We ran r2SCAN ΔSCF on r2SCAN+rVV10 geometries on a surface Ge atom (bonded to 3 Ge, and to C of the adsorbate; 0.6 Å below the adsorbate-free surface's top heavy atom; one of 2 alike) beside intact adsorbed Ru(EtCp)2 on pristine p(2×2)-reconstructed Ge(100) with buckled dimers (coverage 0.78 per nm²) (remark: its lab check passed, but had no case like this; partly dissociated, with a bond stretched by over 18%; a 3p hole stands in for the 3d one) and found that its Ge 3d5/2 BE (vs. E_vac of the adsorbate-free surface, one-point calibration to experiment) is 33.78 eV, its Ge 3d5/2 BE shift from the substrate signal is -0.02 eV, its ΔBE_initial(Ge 3d5/2) vs. substrate peak is 0.00 eV and its screening component of the substrate-referenced germanium 3d5/2 binding-energy shift is -0.02 eV.